At the HSE06 hybrid DFT level, In2TeS4 in C2/m, #12 (carriers: both) shows a smallest HSE06-calculated vertical energy distance from the hole band to the next band near the VB edge of 0.60 eV and an averaged effective mass of the heavier carrier type with the HSE06 hybrid functional of 1.424 m_e.